## ScIn2GaO6 (P-6m2)
PET-OMat-S (machine-learned potential) results
elastic stiffness c44: 73.30 GPa
isotropic Poisson ratio (VRH): 0.319
longitudinal acoustic velocity (polycrystalline average): 6.489 km s⁻¹
aggregate shear-wave velocity VS: 3.343 km s⁻¹
Debye temperature from elastic constants: 478.6 K

## MgHfIrGa (F-43m)
PBEsol+D3(BJ)-ATM results
elastic stiffness c44: 120.2 GPa
isotropic Poisson ratio (VRH): 0.342

## trigonal ZnHg₂CdTe₄ (#156)
DFT-PBEsol results
elastic stiffness c44: 12.82 GPa
isotropic Poisson ratio (VRH): 0.343
longitudinal acoustic velocity (polycrystalline average): 3.013 km s⁻¹
aggregate shear-wave velocity VS: 1.472 km s⁻¹
Debye temperature from elastic constants: 153.9 K

## trigonal WTaSi₂C₄ (#156)
PET-OMAD-S (machine-learned potential) results
elastic stiffness c44: 35.35 GPa
isotropic Poisson ratio (VRH): 0.356
longitudinal acoustic velocity (polycrystalline average): 6.145 km s⁻¹
aggregate shear-wave velocity VS: 2.904 km s⁻¹
Debye temperature from elastic constants: 426.5 K

## Ni2AgSb (Fm-3m)
DFT-PBEsol results
elastic stiffness c44: 58.58 GPa
isotropically averaged Drude plasma energy: 6.052 eV
⟨ρλ⟩ (orientational average): 8.170 10⁻¹⁶ Ω m²
isotropic Poisson ratio (VRH): 0.403
longitudinal acoustic velocity (polycrystalline average): 4.435 km s⁻¹
aggregate shear-wave velocity VS: 1.785 km s⁻¹

## rhombohedral Au₄W (#166)
PET-OMat-S (machine-learned potential) results
elastic stiffness c44: 16.98 GPa
isotropic Poisson ratio (VRH): 0.462
longitudinal acoustic velocity (polycrystalline average): 3.052 km s⁻¹
aggregate shear-wave velocity VS: 0.807 km s⁻¹
Debye temperature from elastic constants: 105.8 K

## cubic PtGe₂ (#225)
BEEF-vdW results
elastic stiffness c44: 7.60 GPa
isotropic Poisson ratio (VRH): 0.453
longitudinal acoustic velocity (polycrystalline average): 3.411 km s⁻¹
aggregate shear-wave velocity VS: 1.005 km s⁻¹
Debye temperature from elastic constants: 127.6 K

## tetragonal Zn₂Rh₄HfMg (#123)
MACE-MPA-0 (machine-learned potential) results
elastic stiffness c44: 90.58 GPa
isotropic Poisson ratio (VRH): 0.308
longitudinal acoustic velocity (polycrystalline average): 4.939 km s⁻¹
aggregate shear-wave velocity VS: 2.601 km s⁻¹
Debye temperature from elastic constants: 351.6 K

## ZrIrCoAl (F-43m)
DFT-HSE06 results
elastic stiffness c44: 109.1 GPa
maximum atom-resolved spin moment: 1.614 μB
isotropic Poisson ratio (VRH): 0.284
longitudinal acoustic velocity (polycrystalline average): 5.486 km s⁻¹
aggregate shear-wave velocity VS: 3.011 km s⁻¹
Debye temperature from elastic constants: 403.4 K

## hexagonal Sn₃Ir₂Sc₃ (#189)
PET-OMat-S (machine-learned potential) results
elastic stiffness c44: 64.13 GPa
isotropic Poisson ratio (VRH): 0.278
longitudinal acoustic velocity (polycrystalline average): 4.368 km s⁻¹
aggregate shear-wave velocity VS: 2.423 km s⁻¹
Debye temperature from elastic constants: 294.8 K

## Y2CuGa (Fm-3m)
DFT (LDA) results
elastic stiffness c44: 43.96 GPa
isotropic Poisson ratio (VRH): 0.306
longitudinal acoustic velocity (polycrystalline average): 4.530 km s⁻¹
aggregate shear-wave velocity VS: 2.395 km s⁻¹
Debye temperature from elastic constants: 291.2 K

## hexagonal GaZnMo₄C₂ (#187)
PET-MAD-S 1.6 (machine-learned potential) results
elastic stiffness c44: 108.1 GPa
isotropic Poisson ratio (VRH): 0.284
longitudinal acoustic velocity (polycrystalline average): 5.739 km s⁻¹
aggregate shear-wave velocity VS: 3.152 km s⁻¹
Debye temperature from elastic constants: 441.5 K